## orthorhombic Na2Ag2TiS4 [C222]
HSE12s+SOC results
remark: without LO-TO splitting
maximum zone-center phonon frequency (no LO-TO splitting): 430 cm-1

## TiSb2Rh9 [P-3m1]
r2SCAN+SOC results
average volume per atom: 15 Å^3/atom